First-principles data

Q: What does GGA-PBEsol give for MgScB₄ [Pmmm]?
A: The cell length a is 3.108 angstrom, the unit-cell parameter b is 3.500 angstrom and the c-axis length is 5.318 angstrom.

Task: estimate the PET-MAD-S 1.6 (machine-learned potential) result for the (112̄0) surface plane of KPtS₆I [P312] (9.2 Å film).
Answer: specific surface energy 0.10 J/m2